DFT results

With WC, we obtain for Nb3Mo5 in P4/mmm a density of states within about 0.2 eV of the Fermi level of 0.506 states/eV per atom.

Calculations on Al2Y6C in Fm-3m with DFT (PBEsol) yield an energy of formation of -0.35 eV per atom.

Calculations on NbTiSi2 in Pmc21 with DFT (r2SCAN) yield an electron-phonon coupling constant λ of 0.478 and an electrons' mean free path at 300 K of 4.699 nm.

Calculations on ZnBeGeSiAs4 in I-4 with DFT-LDA (remark: doubtful: it includes the strain energy of another functional's geometry) yield an energy of formation of -0.16 eV per atom.

Calculations on zinc silicon arsenide in R3m (at 6 gigapascals) with PET-OMat-S (machine-learned potential) yield a volume of 20.8 Å³ per atom.

Calculations on In3GaBi4 in P-43m with BEEF-vdW yield a volume of 39.9 Å³ per atom.

Calculations on RhMn in Pm-3m with LAK (remark: not the ground state) yield a theoretical band gap of 0.00 eV.

With hybrid DFT (HSE06), we obtain for VTiZrO in Immm an energy of formation of -1.31 eV per atom.

Calculations on BiAcRb2S4 in P2/m (at 2 gigapascals) with hybrid DFT (HSE06) yield a theoretical smallest direct gap of 2.888 eV.

Calculations on Y10PN in P2/m (+3% biaxial strain in the (001) plane) with DFT (r2SCAN) yield a longest distance from Y to its first shell of neighbours of 3.915 Å and a strain normal to the (001) plane of -1.325 %.

With hybrid DFT (HSE06), we obtain for ordered Hg0.5Zn0.5Te in I-42d (at 1.5 gigapascals) (remark: without LO-TO splitting) a top optical phonon of 187 cm⁻¹.

With hybrid DFT (HSE06), we obtain for KRbS5 in Cm (using the RbKSe5 cell parameters) a theoretical band gap of 2.26 eV.